Calculated properties

With GGA-PBEsol, we obtain for LaPtSb (space group I41md) a bulk elastic modulus of 104 GPa.
Calculations on LuTi2InC (space group P4/mmm) with PET-OMat-S (machine-learned potential) yield a bulk elastic modulus of 120 GPa.
With EAM (force field), we obtain for AgPtCu4 (space group F-43m) a bulk elastic modulus of 149 GPa.
Calculations on SnSc4Te7 (space group P-3m1) with rVV10 yield a bulk elastic modulus of 32 GPa.